| crystal | space group | functional | remark | proportion of the equilibrium particle surface occupied by the dominant facet type [%] |
|---|---|---|---|---|
| N3 Sc2 Zr1 | P2/m, monoclinic | r²SCAN+rVV10 | 100% if the elements aren't told apart | 33 |
| Co3 Fe2 Si1 | P3̄m1, trigonal | DFT-r2SCAN | 70% if the elements aren't told apart | 40 |